DFT results

Within rev-vdW-DF2, the band of the antisymmetric N-H stretch of weakly hydrogen-bonded NH2 bonded to Hf and Si (one mode per cell) at the reacting site after the step N-H* + HfCl4 → N-HfCl3* + HCl on amorphous Si$_3$N$_4$ slab bearing 4.3 NH$_2$ and 4.3 NH per square nanometer of surface (lateral cell size 1.2 nm²) (remark: not checked against measurements; one small patch, and a learned potential made the glass; the product may have lower forms) is found to have an absolute IR intensity A per cell (E-field perpendicular to the surface) of 5.4 km/mol. The band of the Si-Cl stretch of Cl bonded to Si (one mode per cell) at the reacting site after the step SiH3Cl(g) → SiH2Cl* + H* (at the two atoms of one dimer (bare Si and bare Ge)) on clean Si(001)-2×1 (2.4 nm² cell) was studied in PBEsol (remark: not checked against measurements; the product may have lower forms), where its absolute IR intensity A per cell (E-field perpendicular to the surface) equals 5.0 km/mol. Within PBEsol, the band of the bend of HfH bonded to two Cl and two O (mixed with the motion of the slab's own bonds; Si-O stretch of OH bonded to Hf and Si; one mode per cell) at the reacting site after the step O-HfCl3* + H2 → O-HfHCl2* + HCl (earlier: HfCl4 binds at O-H and loses Cl as HCl) on α-cristobalite SiO2(101) with 4.9 single silanols per nm² (1.6 nm² cell) (remark: not checked against measurements; the product may have lower forms; less sure, as it couples to atoms that were held; rough, from few k-points) is found to have an infrared band strength per cell, summed over the two in-plane axes of 160 km/mol. Within PBEsol, the band of the rock of CH3 bonded to three Ru (the higher in wavenumber of 2 such; one mode per cell) at the reacting site after the step OMe* → O* + CH3* (earlier: OMe is adsorbed alone) on adsorbate-free Ru(0001) (lateral cell size 1.0 nm²) (remark: not checked against measurements; the product may have lower forms) is found to have an absolute IR intensity A per cell (E-field perpendicular to the surface) of 0.0 km/mol. Within r2SCAN+rVV10, the band of the O-H stretch of weakly hydrogen-bonded OH bonded to Ga (one mode per cell) at the reacting site before the step O-H* + Si(OEt)4 → O-Si(OEt)3* + EtOH on a-InGaZnO$_4$ surface at a coverage of 6.9 OH/nm² (lateral cell size 1.2 nm²) (remark: not checked against measurements; one small patch, and a learned potential made the glass) is found to have an absolute IR intensity A per cell (E-field perpendicular to the surface) of 1.0 km/mol.